film of C₄₉-TiSi₂ on InAs(110) by DFT (r2SCAN) -> interface energy 0.672 J/m²
Pnma CsPbBr3(010) on F-43m InP(100) by r²SCAN+rVV10 -> work of separation 0.777 J/m², shortest distance across 2.69 Å, interface dipole 0.513 eV
fcc Ag(100)/perovskite CaSnO₃(010) interface by r²SCAN+rVV10 with HSE06 band edges (remark: this method failed a lab check: a barrier's change between two metals on one substrate) -> electron barrier 1.21 eV, hole barrier 3.00 eV
Au₃Ca₄Pb in P4/mmm by DFT-PBEsol -> calculated band gap 0.00 eV
Fm-3m CaO(100) on R-3m RbTmO2(0001) by r²SCAN+rVV10 with HSE06 band edges (remark: 4f levels left out) -> valence offset (film less substrate) -3.01 eV, conduction offset (film less substrate) -2.82 eV
sodalite-type Ca₄Al₆O₁₃(100)/orthorhombic Zn₂SnO₄(001) [spinel (100)] junction by r²SCAN+rVV10 -> shortest distance across 1.84 Å
Be₃CoNi₂ in P4/mmm, partner: Cu(111) by DFT (r2SCAN) -> work of adhesion to Cu(111) by r2SCAN 3.47 J/m², wetting ratio with Cu(111) by r2SCAN 1.11
TaN(101̄1) (P6̄2m)/cubic ZnS(110) junction by r²SCAN+rVV10 -> shortest distance across 1.97 Å, interface dipole -0.273 eV
cubic Nb₃Pt(100)/orthorhombic ZnSiN₂(010) junction by r²SCAN+rVV10 -> shortest distance across 2.05 Å, interface dipole -0.514 eV
cubic LiCl(100) deposited on orthorhombic ScAlN₂(100) [wurtzite (11-20)], coincidence cell 3 by r²SCAN+rVV10 with HSE06 band edges -> valence offset (film less substrate) -3.59 eV, conduction offset (film less substrate) 0.0969 eV
cubic NaBr(110)/orthorhombic RbO(011) junction, coincidence cell 3 by r²SCAN+rVV10 -> work of separation 0.246 J/m², shortest distance across 2.21 Å, interface dipole 0.665 eV
cubic TmMg(111)/cubic CdF₂(111) junction, coincidence cell 3 by r²SCAN+rVV10 -> shortest distance across 1.85 Å, interface dipole -0.719 eV